DFT results

compound; space group; case; method; remark; result
Pca2_1 Hf0.5Zr0.5O2 (110) slab in vacuum (4 cation layers); -; bare faces, alternately stacked Hf and Zr planes, polar direction parallel to c; r2SCAN+rVV10; "not checked against measurements; the k-mesh can miss a band edge"; "average ionization potential of the two surfaces 6.01 eV; depth of the conduction band minimum below the vacuum level, averaged over both faces 1.90 eV; calculated electronic band gap (counting any surface states) 4.12 eV"
bare NiSi(010), in the setting Pnma, whose b is the shortest axis; -; "F atom (in C4F5; bonded to C; F-C 1.42 Å; one of 4 alike) of reacted hexafluorobutadiene (split into C4F5 (on Ni and Si) and F (on Si)), coverage 0.89 per nm²"; RPBE ΔSCF on r2SCAN+rVV10 geometries; "not checked against measurements; the thin slab distorts; the surface is metastable, as it has a lower form; other products may be lower"; F 1s XPS chemical shift from F in the 1.31 Å F–C bond of gas-phase C4F6 (work function of the adsorbate-free surface added) -4.33 eV
orthorhombic V2B3; Cmcm; -; RPBE; not checked against measurements; "combined area of the spin-up and spin-down Fermi surfaces 29.8 Å⁻²; average Fermi velocity 4.09 ×10⁵ m/s; g(EF), electronic density of states per atom at the Fermi level 0.428 states/(eV atom)"
gaseous Hf(OMe)4(CO)⁺; -; doublet, cation of: carbonyltetramethoxohafnium; ωB97X-D3(BJ); -; ZPE 4.673 eV